Calculated properties

Formula; Space group; Functional; Result
Tl3Mg2SnCl9; P-3m1; r²SCAN+rVV10; "mean atoms-in-molecules (AIM) basin volume for Tl 33.3 Å^3; mean atoms-in-molecules (AIM) basin volume for Mg 5.4 Å^3; mean atoms-in-molecules (AIM) basin volume for Sn 20.5 Å^3; mean atoms-in-molecules (AIM) basin volume for Cl 30.3 Å^3"
YTiFe4; F-43m; r2SCAN meta-GGA; "shear modulus of elasticity 66.9 GPa; Young's modulus 169 GPa; transverse contraction ratio 0.26; density 6.61 g/cm³; B 119 GPa; universal anisotropy factor A_U 0.09"
TiPt6Al; P4/mmm; r2SCAN meta-GGA; "absolute value of eQV_zz/h at the aluminum nucleus 0.255 MHz; highest ν_NQR(Al) 0.077 MHz"
CsTiSbO4; P21/m; r²SCAN+rVV10; energy spacing of the two uppermost valence bands 0.47 eV